{"compound": "K2MgSnSe4", "space_group": "I-42m, no. 121", "method": "r2SCAN+rVV10", "mass per unit volume [g/cc]": 4.05, "signed distance to the hull of all other phases (positive above) [meV/atom]": -22, "cohesive energy E_c [eV per atom]": 3.42}
{"compound": "L21 Co2NbAl (331) surface", "method": "r2SCAN", "work function φ [eV]": 4.40}
{"compound": "Ni2GeAs2TeO12", "space_group": "P312", "method": "HSE06", "formation energy from the elements [eV per atom]": -1.30}
{"compound": "BaPtAl", "space_group": "P-6m2, no. 187", "method": "r2SCAN", "elastic shear modulus [GPa]": 8, "Young's modulus [GPa]": 24}
{"compound": "(VO)2(PO4)2·H2O", "space_group": "P-1", "method": "r2SCAN+U+rVV10", "mass per unit volume [g/cc]": 2.72}
{"compound": "PtRuP8F24 (130) surface", "space_group": "Cmm2, no. 35", "method": "r2SCAN+rVV10", "specific surface energy [J m⁻²]": 0.08}
{"compound": "Cu2NiGe", "space_group": "P-3m1, no. 164", "method": "r2SCAN", "bulk modulus B [GPa]": 163}
{"compound": "LaCdAsSe", "space_group": "P3m1, no. 156", "method": "DD-r2SCANH with spin-orbit coupling", "E_g^dir − E_g (DD-r2SCANH) [eV]": 0.19}
{"compound": "Cs2LuYSi2S8", "space_group": "P21, no. 4", "method": "r2SCAN", "bulk modulus B [GPa]": 26}
{"compound": "Hf4AlPb2N2 (0001) surface", "space_group": "P63/mmc, no. 194", "method": "r2SCAN+rVV10", "specific surface energy [J m⁻²]": 0.26}
{"compound": "Pb18Ti5WO36", "space_group": "Cm, no. 8", "method": "HSE06", "calculated band gap including spin-orbit coupling [eV]": 1.06}
{"compound": "Ba13LaAcSn13O42", "space_group": "P1, no. 1", "method": "B3LYP", "calculated band gap [eV]": 3.09}
{"compound": "In2Ti4N3 (0001) surface", "space_group": "R-3m, no. 166", "method": "r2SCAN", "specific surface energy [J m⁻²]": 0.72}
{"compound": "Mg2Cu (130) surface", "space_group": "Fddd, no. 70", "method": "r2SCAN", "work function φ [eV]": 3.89}
{"compound": "Ce6NbO12", "space_group": "R-3, no. 148", "method": "r2SCAN", "average surface energy γ_avg of the Wulff particle [J m⁻²]": 0.79, "fraction of the Wulff shape covered by the predominant {hkl} family [%]": 72, "Wulff shape flatness": 1.01, "elongation of the Wulff polyhedron": 1, "ECS sphericity": 0.85, "energy of formation of a 5 nm nanocrystal [eV per atom]": -3.534}
{"compound": "CrSi11O25", "space_group": "C2, no. 5", "method": "r2SCAN", "magnetic moment per atom [Bohr magnetons per atom]": 0.00}
{"compound": "Na7TlCl8", "space_group": "R-3m, no. 166", "method": "HSE06", "calculated band gap [eV]": 4.09}
{"compound": "Mg4Al6O13", "space_group": "I-43m, no. 217", "method": "HSE06", "calculated E_g (direct) [eV]": 5.60}
{"compound": "Ba2SrTeO6", "space_group": "R-3, no. 148", "method": "HSE06", "calculated band gap [eV]": 5.43}
{"compound": "KSrBiMoO6 (110) surface", "space_group": "Pna21, no. 33", "method": "r2SCAN", "specific surface energy [J m⁻²]": 0.38}
{"compound": "Mn8SnC4", "space_group": "I4/m, no. 87", "method": "r2SCAN", "magnetic moment per atom [Bohr magnetons per atom]": 1.61}
{"compound": "Y4N2Po3", "space_group": "C2/m, no. 12", "method": "r2SCAN", "magnetic moment per atom [Bohr magnetons per atom]": 0.00}
{"compound": "La3SiTe2", "space_group": "I4/mmm, no. 139", "method": "r2SCAN+rVV10", "bulk modulus B [GPa]": 58}
{"compound": "K3GeTe3", "space_group": "C2/c", "method": "r2SCAN+rVV10", "magnetic moment per atom [Bohr magnetons per atom]": 0.00}
{"compound": "CsPr5Ru9Ir3Si10Sb2", "space_group": "Pmm2, no. 25", "method": "r2SCAN", "mass per unit volume [g/cc]": 8.19, "signed distance to the hull of all other phases (positive above) [meV/atom]": 70, "density of states at the Fermi level [per eV per atom]": 0.47}
{"compound": "Ag16Ga8AlB7O32", "space_group": "I-4", "system": "(101) surface", "method": "r2SCAN", "specific surface energy [J m⁻²]": 0.56}
{"compound": "Y3ZnPO3F2", "space_group": "R-3m, no. 166", "method": "r2SCAN, harmonic", "minimum optical phonon frequency at q = 0 (r2SCAN, imaginary given as negative) [cm^-1]": 47, "largest vibrational wavenumber at the Brillouin-zone centre (r2SCAN, LO shift omitted) [cm^-1]": 581, "lowest phonon frequency at cell-doubling wave vectors from r2SCAN (negative values denote imaginary modes) [cm^-1]": 25, "largest-magnitude imaginary frequency in the r2SCAN phonon spectrum (shown as negative, 0 if none) [cm^-1]": 0, "maximum phonon wavenumber at the r2SCAN level [cm^-1]": 584, "first moment of the normalized r2SCAN phonon density of states [cm^-1]": 279}
{"compound": "FeAl(AsO4)2", "space_group": "C2/m, no. 12", "method": "r2SCAN+U", "mass per unit volume [g/cc]": 4.51, "signed distance to the hull of all other phases (positive above) [meV/atom]": 19}
{"compound": "InNbN2", "space_group": "P63/mmc, no. 194", "method": "r2SCAN", "mass per unit volume [g/cc]": 8.48, "signed distance to the hull of all other phases (positive above) [meV/atom]": 257, "cohesive energy E_c [eV per atom]": 5.08}
{"compound": "Pd4AgHg3 (101) surface", "space_group": "Cmmm, no. 65", "method": "r2SCAN", "work function φ [eV]": 4.64}
{"compound": "CuZr2N3 (10-10) surface", "space_group": "P63/mmc, no. 194", "method": "r2SCAN", "specific surface energy [J m⁻²]": 1.51}
{"compound": "La4Be2Al2O11", "space_group": "C2, no. 5", "method": "r2SCAN", "V/N [Å3/atom]": 11.3}